formula; space group; case; method; remark; valence band maximum below the vacuum level [eV]
SrHN; Pnma; (010) surface, 9.7 Å film; r2SCAN; -; 2.8
ordered MoS0.5Se0.5Te; -; neutral Se vacancy (V_Se) in a sheet, 36-atom supercell; N12-SX; doubtful; 5.3
Ca2MnI6; -; 2D slab; r2SCAN; -; 6.5
GeSb2Te4; R3m; sheet, 2 layers; r²SCAN+rVV10; doubtful; 5.2
ordered AlP0.5Sb0.5 (110) surface; I-42d; 4.1 Å thick film; r²SCAN+D3(BJ); -; 5.8
ordered InP0.5As0.5 (110) surface; Pca21; 10.3 Å thick film; HISS; -; 5.2
Sc2O2ClBr; -; sheet; HSEsol; doubtful; 8.2
CdAt2; -; 2D slab; PBEsol; -; 5.7
Rb2NaNiF6 (110) surface; Fm-3m; 5.9 Å thick film; HSE06; -; 8.0
RbLiRuF6 (11-20) surface; P312; 5.3 Å thick film; r2SCAN; doubtful: the run may have ended in a false, metastable or unconverged electronic or spin state; 6.3
Ga2SSeTe (010) surface; Cm; 5.8 Å thick film; HSE06; -; 6.4
Rb4Au2O (010) surface; C2/m; 4.3 Å thick film; HISS+SOC; -; 3.1
ordered Cs0.5Rb0.5CdP (11-20) surface; P-3m1; 11.0 Å thick film; r2SCAN; -; 3.6
In5N3As2 (11-20) surface; R-3m; 5.2 Å thick film; HSE12s; doubtful: this k-mesh is coarse for a metal; 4.1
TiMo2S5Se; -; sheet; r2SCAN; doubtful; 6.2
ordered W0.5Mo0.5STe; -; 2D slab; PBEsol; doubtful; 4.5
MgCd2Te3; Cc; (010) surface, 6.9 Å film; PBEsol; -; 5.4
InGa4PAs4; Imm2; (010) surface, 8.1 Å film; PBEsol+D3(BJ); -; 4.9
alpha-sodium monouranate (100) surface; -; 11.4 Å thick film; HSE06; -; 6.7
Ca6S5 (010) surface; C2/m; 17.9 Å thick film; r2SCAN; -; 2.9
K2PtCl6-type potassium hexachlorotitanate (111) surface; -; 22.5 Å thick film; r2SCAN; -; 7.1
ScBiO3; P21/c; (001) surface, 7.5 Å film; HISS; -; 6.9
HgZn2S2Te (100) surface; Imm2; 6.0 Å thick film; r2SCAN; -; 5.7
TiSnS4 (110) surface; Imma; 7.5 Å thick film; HSE06; -; 6.7
InGa2BAs4; R3m; (11-20) surface, 5.9 Å film; r²SCAN+D3(BJ); -; 4.8
BiNbO4 (bismuth niobate); Cmc21; (110) surface plane, 7.6 Å thick film; HSE06; doubtful; 7.6
BiGaSe3 (001) surface; P21/m; 20.0 Å thick film; HSE06; -; 4.8
ordered W0.5Mo0.5SeTe; Cm; 2D slab, 1 monolayer; rVV10; -; 5.0
YCuSTe; P21/c; (010) surface, 7.4 Å film; HISS+SOC; -; 5.6
In2S (indium(I) sulfide); P31m; (10-10) surface plane, 22.8 Å thick film; r2SCAN; -; 3.6
hexagonal diamond silicon (10-11) surface; -; 13.2 Å thick hydrogen-passivated film; HSE06; -; 4.9
MgAl2Se4; R-3m; sheet, 2 layers; r²SCAN+D4; -; 5.2